Computed values

HSE06 on r²SCAN geometries run on amorphous InGaZnO4, O atom (bonded to 1 In, 1 Ga and 2 Zn; 3.36 Å from the defect) at an O vacancy (charge +2; the missing O was bonded to 1 In, 1 Ga and 1 Zn; nearest metals Ga at 2.1 Å, Zn at 2.1 Å, In at 2.5 Å, Ga at 3.0 Å and Zn at 3.4 Å) (remark: such values missed their lab check; a learned potential made the glass) finished: ¹⁷O QCC (C_Q) = -2.79 MHz